Calculated properties

Q: What does r2SCAN+rVV10 give for the (100) surface of Cd2Sn2Sb3As in C2 (ending in CdSn over SbAs)?
A: The electron work function is 4.20 eV.

Task: estimate the DFT (r2SCAN) result for the (0001) surface of Ti2Co3Si in P63/mmc (ending in 3 Co over Ti).
Answer: electron work function 4.99 eV

Task: estimate the DFT (r2SCAN) result for the (100) surface of CrPd5As in P4/mmm (ending in CrPd2 over Pd3As).
Answer: electron work function 4.49 eV

Task: estimate the DFT (r2SCAN) result for a (111) slab of Cu3SiO4 in #121 (terminated by O over CuSi).
Answer: electron work function 5.27 eV